First-principles data

[HSE] triclinic La6Cu3Zn10In2Ga9 in P1, middle one of the dopant pairs (remark: doubtful: the average over energy may be far from the value at the Fermi level itself, and can even change the other way): density of states within about 0.4 eV of the Fermi level = 0.305 states/eV per atom
[RS-DDH] cubic Mg2HfO4 in Fd-3m, nitrogen-for-oxygen substitution, N doping level: 12.5%: calculated widest gap near the Fermi level = 3.630 eV, calculated gap between filled and empty levels = 0.000 eV, net spin moment of the cell = 1 μB, largest spin moment on one atom = 0.590 μB
[optB88-vdW] Sr2PtZn7 in P-4m2: density of states within about 0.4 eV of the Fermi level = 0.473 states/eV per atom
[DFT-LDA] (100) tetragonal VGeSb surface in P4/nmm, thickness t = 3.6 Å: density of states within about 0.2 eV of the Fermi level = 0.631 states/eV per atom, spin polarisation near the Fermi level = 34.01 %, largest spin moment on one atom = 2.097 μB
[GGA-PBEsol] monoclinic Ag3ScAl2O6 in C2/m: extinction coefficient at 193 nm = 0.850, long-wavelength refractive index (mean over directions) = 2.472
[TM] 2H-MoTe2 in P63/mmc, hafnium-for-molybdenum substitution, substitution level 1/8: calculated widest gap near the Fermi level = 0.308 eV; vs expt.: undoped MoTe2 (P63/mmc): band gap 1.0 eV (single crystal, resistivity versus temperature)
[MS-PBEl] monoclinic TiNb3Al8 in Cm (remark: doubtful: it includes the strain energy of another functional's geometry): formation energy = -0.37 eV/atom
[DFT-LDA] orthorhombic Ca4Al3Si in Pmm2, gallium-for-silicon substitution, substitution level 1/4: density of states within about 0.4 eV of the Fermi level = 0.629 states/eV per atom
[r²SCAN] CsVSSe2 in P-1, (010) surface, 6.6 Å film: electron affinity = 4.12 eV
[r²SCAN] (001) NaCl-type KBr surface, thickness t = 16.4 Å: share of 589 nm light that the free film absorbs = 0.000 %, share of 193 nm light that the free film absorbs = 4.184 %
[GGA-PBEsol] orthorhombic ordered RbO2I0.25Cl0.75 in Imm2: hole mass (harmonic mean over directions) = 1.692 m_e, energy of mixing from RbO2Cl and RbO2I in the Cmcm structure = 11.29 meV/atom
[r²SCAN+SOC] ordered inverse spinel Mg2TiO4, arsenic-for-magnesium substitution (6-fold site), substitution level 1/8 (remark: doubtful): calculated widest gap near the Fermi level = 1.613 eV